MgB₂TiO₆ (space group R3̄) by MACE-MPA-0 (machine-learned potential) -> B0 148 GPa
HfNbTi₂O₈ (space group P422) by PBEsol -> unit-cell parameter a 5.008 angstrom, length of lattice vector c 4.835 angstrom, crystallographic density Dx 6.779 g cm⁻³, average nearest-neighbor distance 1.921 angstrom, average nearest-neighbor distance around Ti (CN = 4) 1.875 angstrom
YScIn₂N₄ (space group C2/m) by MACE-MPA-0+D3(BJ) (machine-learned potential) (remark: without LO-TO splitting) -> top zone-centre optical mode 514 cm-1
ordered ZnS₀.₆Se₀.₂Te₀.₂(0 1 0) surface (space group Imm2), 7.9 Å thick film by PBEsol -> surface energy per unit area 0.4 J/m²
B2 RuAl (space group Pm-3m), neutral Al-on-Ru antisite, 32-atom cell by PBE -> density of electronic states g(E) within roughly 0.4 eV on either side of the Fermi level 0.635 states/eV per atom
SiTiN₂(112̄0) surface (space group R3̄m), 6.9 Å thick film by PBE -> average nearest-neighbor distance 1.942 angstrom, slab thickness d between the centres of the outermost atoms 5.693 angstrom, shortest nearest-neighbor distance 1.853 angstrom
lithium cyanamide (Li₂CN₂) (space group I4/mmm), (1 0 0) face, 3.7 Å thick film by PBE -> surface energy per unit area 0.3 J/m²
ordered W₀.₅Mo₀.₅Se₀.₅Te₁.₅ (space group P3m1), neutral Mo vacancy (VMo), 24-atom cell, μi = μi(pure element) by LDA (remark: doubtful: it includes the strain energy of another functional's geometry) -> formation enthalpy 3.9 eV